Sc6Zr3SO2 [C2/m, monoclinic] by DFT (LDA) (remark: doubtful: it includes the strain energy of another functional's geometry) => E_f -1.38 eV per atom
La3IrNi2Sn3(10-10) surface [P-62m, hexagonal], thickness t = 6.4 Å by BEEF-vdW => near-Fermi-level density of states (DOS, window half-width ≈ 0.2 eV) 0.776 states/eV per atom